Computed values

Formula & System & Method & Remark & Result \\
\hline
bare Cu(111) & reaction AlMe3 → C3H8Al* + H* (by C-H scission; AlMe3 = trimethylaluminium) at a full inhibitor layer of butanethiol (bound by BuSH → C4H9S* + ½ H2; 6.1 per nm²), 1.48 nm² cell, gas at 10 Pa & transition-state theory on optB88-vdW//r2SCAN+rVV10 & not checked against measurements; a structure isn't fully relaxed; from a constrained structure, not a true saddle; includes a rearrangement of the surface; the final products' energy is unknown; the inhibitors move aside, over an unknown barrier; with estimated vibrations & log10 of the net turnover frequency in s⁻¹ at 150 °C, neglecting competing reactions -33.1; log10 of the net turnover frequency in s⁻¹ at 250 °C, neglecting competing reactions -26.8; log10 of the net turnover frequency in s⁻¹ at 350 °C, neglecting competing reactions -22.6 \\
β-Si3N4(0001) with 6.0 OH and 6.0 NH per nm² & reaction O-H* + Hf(OtBu)4 → O-Hf(OtBu)3* + tBuOH (Hf(OtBu)4 = tetrakis(tert-butoxo)hafnium), 1.50 nm² cell, gas at 10 Pa & transition-state theory on r2SCAN+rVV10 & this method missed its lab check on sticking probabilities; the slab has a lower form & log10 of the net turnover frequency in s⁻¹ at 150 °C, neglecting competing reactions 2.0; log10 of the net turnover frequency in s⁻¹ at 250 °C, neglecting competing reactions 0.3; log10 of the net turnover frequency in s⁻¹ at 350 °C, neglecting competing reactions -0.8; log10 of the net turnover frequency in s⁻¹ at 450 °C, neglecting competing reactions -1.6 \\
clean molybdenum (110) surface & reaction Mo(PhEt)2 → C16H19Mo* + H* (by C-H scission; Mo(PhEt)2 = bis(ethylbenzene)molybdenum) at a full inhibitor layer of butylphosphonic acid (bound by BuPO3H2 → PC4H10O3* + ½ H2; 5.9 per nm²), less one molecule per cell,, 1.54 nm² cell, gas at 10 Pa & transition-state theory on rev-vdW-DF2//r2SCAN+rVV10 & not checked against measurements; a structure isn't fully relaxed; from a constrained structure, not a true saddle; the final products' energy is unknown; the reference layer relaxed to a lower form; with estimated vibrations & log10 of the net turnover frequency in s⁻¹ at 150 °C, neglecting competing reactions -55.9; log10 of the net turnover frequency in s⁻¹ at 250 °C, neglecting competing reactions -45.6; log10 of the net turnover frequency in s⁻¹ at 350 °C, neglecting competing reactions -38.6 \\
TiN(111), with a full layer of O in the places of the next N, and H on one O in three, carrying the product of O-H* + RuCp2 → O-Ru(C5H5)* + CpH & reaction Ru(C5H5)* + H2 → RuH* + CpH, 0.93 nm² cell, gas at 10 Pa & transition-state theory on r2SCAN+rVV10 & not checked against measurements; a higher saddle may lie on the way; an unconfirmed saddle; its electronic state is in doubt; the saddle covers only an earlier part of the step; with estimated vibrations & log10 of the net turnover frequency in s⁻¹ at 150 °C, neglecting competing reactions -28.6; log10 of the net turnover frequency in s⁻¹ at 250 °C, neglecting competing reactions -21.8; log10 of the net turnover frequency in s⁻¹ at 350 °C, neglecting competing reactions -17.2; log10 of the net turnover frequency in s⁻¹ at 450 °C, neglecting competing reactions -14.0 \\
amorphous WO$_{3}$ slab with a surface OH density of 4.1 per nm², modeling the native oxide on tungsten & reaction [C2H5O]* + MoO2Cl2 → Cl* + [C2H5O]MoO2Cl at a full inhibitor layer of ethanol (bound by EtOH + OH* → C2H5O* + H2O; 3.4 per nm²), 1.46 nm² cell, gas at 10 Pa & transition-state theory on rev-vdW-DF2//r2SCAN+rVV10 & not checked against measurements; from a constrained structure, not a true saddle; one patch of a glass that a learned potential made; the products lie above the transition state; with estimated vibrations & log10 of the net turnover frequency in s⁻¹ at 250 °C, neglecting competing reactions -13.1; log10 of the net turnover frequency in s⁻¹ at 400 °C, neglecting competing reactions -10.2; log10 of the net turnover frequency in s⁻¹ at 550 °C, neglecting competing reactions -8.3 \\
bare Ge(100) in the p(2×2) buckled-dimer reconstruction & reaction PH3 → PH2* + H*, 1.28 nm² cell, gas at 10 Pa & transition-state theory on optB88-vdW//r2SCAN+rVV10 & r2SCAN+rVV10 missed its lab check on sticking probabilities; a by-product's leaving isn't counted; a lower path may exist; the product can fall back, so it assumes a further step that takes 1 s & log10 of the net turnover frequency in s⁻¹ at 150 °C, neglecting competing reactions 0.9; log10 of the net turnover frequency in s⁻¹ at 250 °C, neglecting competing reactions -1.4; log10 of the net turnover frequency in s⁻¹ at 350 °C, neglecting competing reactions -2.9; log10 of the net turnover frequency in s⁻¹ at 450 °C, neglecting competing reactions -4.0 \\
clean ruthenium (0001) surface & reaction Ru(tmm)(CO)3 → Ru(tmm)(CO)2* + CO* (Ru(tmm)(CO)3 = tricarbonyl(trimethylenemethane)ruthenium) at a full inhibitor layer of methanethiol (bound by MeSH → CH3S* + ½ H2; 6.3 per nm²), less one molecule per cell,, 1.57 nm² cell, gas at 10 Pa & transition-state theory on rev-vdW-DF2//r2SCAN+rVV10 & not checked against measurements; a spectator ligand has slipped on or left its metal; from a constrained structure, not a true saddle; the inhibitors move aside, over an unknown barrier; the top may be a constrained point on the way into the layer; with estimated vibrations & log10 of the net turnover frequency in s⁻¹ at 150 °C, neglecting competing reactions -13.9; log10 of the net turnover frequency in s⁻¹ at 250 °C, neglecting competing reactions -11.5; log10 of the net turnover frequency in s⁻¹ at 350 °C, neglecting competing reactions -9.9 \\
Si0.5Ge0.5(100)-(2×1), with one H on each dimer atom & reaction Ge2H6 → GeH3* + GeH3* (opening one of the surface's Si-Ge bonds), 1.22 nm² cell, gas at 10 Pa & transition-state theory on r2SCAN+rVV10 & this method missed its lab check on sticking probabilities; a lower path may exist; one random arrangement of the alloy; the product can fall back, so it assumes a further step that takes 1 s; with estimated vibrations & log10 of the net turnover frequency in s⁻¹ at 150 °C, neglecting competing reactions -27.0; log10 of the net turnover frequency in s⁻¹ at 250 °C, neglecting competing reactions -24.3; log10 of the net turnover frequency in s⁻¹ at 350 °C, neglecting competing reactions -22.4; log10 of the net turnover frequency in s⁻¹ at 450 °C, neglecting competing reactions -21.1 \\
amorphous HfO$_{2}$ surface bearing 6.7 OH groups per nm² & reaction [C5H7O2]* + HfCp2Cl2 → Cl* + [C5H7O2]Hf(C5H5)2Cl* (HfCp2Cl2 = dichlorobis(cyclopentadienyl)hafnium) at a full inhibitor layer of acetylacetone (enol) (bound by Hacac + OH* → C5H7O2* + H2O; 3.3 per nm²), less one molecule per cell,, 1.19 nm² cell, gas at 10 Pa & transition-state theory on ωB97M-V//r2SCAN+rVV10 & not checked against measurements; one patch of a glass that a learned potential made; the product can fall back, so it assumes a further step that takes 1 s; with estimated vibrations & log10 of the net turnover frequency in s⁻¹ at 150 °C, neglecting competing reactions -12.2; log10 of the net turnover frequency in s⁻¹ at 250 °C, neglecting competing reactions -12.5; log10 of the net turnover frequency in s⁻¹ at 350 °C, neglecting competing reactions -12.6 \\
clean tungsten (110) surface & reaction AlMe2(OiPr) → AlC4H10O* + CH3* (AlMe2(OiPr) = isopropoxodimethylaluminium) at a full inhibitor layer of bis(dimethylamino)dimethylsilane (bound by SiMe2(NMe2)2 → SiC4H12N* + C2H6N*; 1.3 per nm²), less one molecule per cell,, 1.48 nm² cell, gas at 10 Pa & transition-state theory on rev-vdW-DF2//r2SCAN+rVV10 & not checked against measurements; the product can fall back, so it assumes a further step that takes 1 s; with estimated vibrations & log10 of the net turnover frequency in s⁻¹ at 150 °C, neglecting competing reactions 3.4; log10 of the net turnover frequency in s⁻¹ at 250 °C, neglecting competing reactions 2.7; log10 of the net turnover frequency in s⁻¹ at 350 °C, neglecting competing reactions 2.3 \\
SiO$_{2}$(101) (α-cristobalite, 4.9 Si-H/nm²) & reaction aniline → NHPh* + H* (by N-H scission, opening one of the surface's Si-O bonds), 1.63 nm² cell, gas at 10 Pa & transition-state theory on HSE06-D3(BJ)//r2SCAN+rVV10 & r2SCAN+rVV10 missed its lab check on sticking probabilities; the product can fall back, so it assumes a further step that takes 1 s; with estimated vibrations & log10 of the net turnover frequency in s⁻¹ at 150 °C, neglecting competing reactions -24.2; log10 of the net turnover frequency in s⁻¹ at 250 °C, neglecting competing reactions -22.2; log10 of the net turnover frequency in s⁻¹ at 350 °C, neglecting competing reactions -20.8; log10 of the net turnover frequency in s⁻¹ at 450 °C, neglecting competing reactions -19.8 \\
amorphous TiO2 with 4.1 OH per nm² & reaction O-[C3H9Si]* + HfCl4 → O-HfCl3* + [C3H9Si]Cl at a full inhibitor layer of (dimethylamino)trimethylsilane (bound by SiMe3(NMe2) + H* → SiC3H9* + C2H7N; 3.4 per nm²), less one molecule per cell,, 1.46 nm² cell, gas at 10 Pa & transition-state theory on optB88-vdW//r2SCAN+rVV10 & not checked against measurements; one patch of a glass that a learned potential made; with estimated vibrations & log10 of the net turnover frequency in s⁻¹ at 150 °C, neglecting competing reactions -6.3; log10 of the net turnover frequency in s⁻¹ at 250 °C, neglecting competing reactions -2.6; log10 of the net turnover frequency in s⁻¹ at 350 °C, neglecting competing reactions -1.4 \\
amorphous Al$_{2}$O$_{3}$ surface bearing 7.2 OH groups per nm² & reaction C2H5S* + H2 → EtSH + H* at a full inhibitor layer of ethanethiol (bound by EtSH + OH* → C2H5S* + H2O; 4.5 per nm²), 1.11 nm² cell, gas at 10 Pa & transition-state theory on r2SCAN+rVV10 & this method missed its lab check on layers' densities and losses; an approximate top, which may be no true saddle; one patch of a glass that a learned potential made; the slab has a lower form & log10 of the net turnover frequency in s⁻¹ at 150 °C, neglecting competing reactions -14.7; log10 of the net turnover frequency in s⁻¹ at 250 °C, neglecting competing reactions -11.5; log10 of the net turnover frequency in s⁻¹ at 350 °C, neglecting competing reactions -9.3; log10 of the net turnover frequency in s⁻¹ at 450 °C, neglecting competing reactions -7.7 \\
hydroxylated monoclinic ZrO2(-111), with 4.5 bridging OH per nm² & reaction OH* + aniline → NHPh* + H2O, 1.33 nm² cell, gas at 10 Pa & transition-state theory on r2SCAN+rVV10 & this method missed its lab check on sticking probabilities; includes a rearrangement of the surface & log10 of the net turnover frequency in s⁻¹ at 150 °C, neglecting competing reactions -1.8; log10 of the net turnover frequency in s⁻¹ at 250 °C, neglecting competing reactions 1.6; log10 of the net turnover frequency in s⁻¹ at 350 °C, neglecting competing reactions 2.7; log10 of the net turnover frequency in s⁻¹ at 450 °C, neglecting competing reactions 2.8 \\
AlN(0001) with 75% of the surface Al atoms bearing NH$_{2}$ and 25% bearing NH$_{3}$ & reaction NH2* + AcOH → OAc* + NH3 (AcOH = acetic acid), 1.00 nm² cell, gas at 10 Pa & transition-state theory on rev-vdW-DF2//r2SCAN+rVV10 & this method missed its lab check on sticking probabilities; a lower path may exist; the polar slab has an unscreened field; with estimated vibrations & log10 of the net turnover frequency in s⁻¹ at 150 °C, neglecting competing reactions -28.6; log10 of the net turnover frequency in s⁻¹ at 250 °C, neglecting competing reactions -23.1; log10 of the net turnover frequency in s⁻¹ at 350 °C, neglecting competing reactions -19.4; log10 of the net turnover frequency in s⁻¹ at 450 °C, neglecting competing reactions -16.7 \\
amorphous Si$_{2}$N$_{2}$O surface terminated with 1.7 NH$_{2}$, 3.4 OH and 3.4 NH groups per nm² & reaction NH2* + aniline → NHPh* + NH3, 1.18 nm² cell, gas at 10 Pa & transition-state theory on ωB97M-V//r2SCAN+rVV10 & r2SCAN+rVV10 missed its lab check on sticking probabilities; a lower path may exist; its edge-sharing tetrahedra may be unusually reactive; one patch of a glass that a learned potential made; the slab has a lower form & log10 of the net turnover frequency in s⁻¹ at 150 °C, neglecting competing reactions -11.4; log10 of the net turnover frequency in s⁻¹ at 250 °C, neglecting competing reactions -9.5; log10 of the net turnover frequency in s⁻¹ at 350 °C, neglecting competing reactions -8.3; log10 of the net turnover frequency in s⁻¹ at 450 °C, neglecting competing reactions -7.3 \\
amorphous Ta2O5 with 4.7 OH per nm², carrying the product of Mo(CO)6 → Mo(CO)5* + CO & reaction Mo(CO)5* + H2 → Mo(CO)5(H2) (which leaves the surface), 1.27 nm² cell, gas at 10 Pa & transition-state theory on HSE06-D3(BJ)//r2SCAN+rVV10 & not checked against measurements; one patch of a glass that a learned potential made; the slab has a lower form & log10 of the net turnover frequency in s⁻¹ at 150 °C, neglecting competing reactions -3.6; log10 of the net turnover frequency in s⁻¹ at 250 °C, neglecting competing reactions -1.6; log10 of the net turnover frequency in s⁻¹ at 350 °C, neglecting competing reactions -0.5; log10 of the net turnover frequency in s⁻¹ at 450 °C, neglecting competing reactions 0.3 \\
wurtzite CoO(0001) with 5.7 bridging OH per nm² (a model of native cobalt oxide) & reaction [C2H3O2]* + Hf(NMe2)4 → NMe2* + [C2H3O2]Hf(NMe2)3* (Hf(NMe2)4 = tetrakis(dimethylamido)hafnium) at a full inhibitor layer of acetic acid (bound by AcOH + OH* → C2H3O2* + H2O; 5.7 per nm²), 1.40 nm² cell, gas at 10 Pa & transition-state theory on HSE06-D3(BJ)//r2SCAN+rVV10 & not checked against measurements; an unconfirmed saddle; the product can fall back, so it assumes a further step that takes 1 s; with estimated vibrations & log10 of the net turnover frequency in s⁻¹ at 150 °C, neglecting competing reactions -24.0; log10 of the net turnover frequency in s⁻¹ at 250 °C, neglecting competing reactions -23.0; log10 of the net turnover frequency in s⁻¹ at 350 °C, neglecting competing reactions -22.2 \\